## melt-quenched amorphous InGaZnO4 (quench rate 270 K/ps), Ga atom (bonded to 4 O; 3.95 Å from the defect) at an O vacancy (charge +2; the missing O was bonded to 1 In, 2 Ga and 1 Zn; nearest metals Ga at 2.1 Å, In at 2.2 Å, Ga at 2.3 Å, Zn at 2.4 Å and Ga at 3.6 Å)
r2SCAN results
remark: not checked against measurements; a learned potential made the glass; without the cell's charged background, about 0.2 eV higher per unit of positive charge; with the core hole its sign may differ
initial-state Ga 1s binding-energy shift (relative to its element's mean in the defect-free film): 0.43 eV
initial-state Ga 1s binding-energy shift (relative to the same atom without the defect): 0.08 eV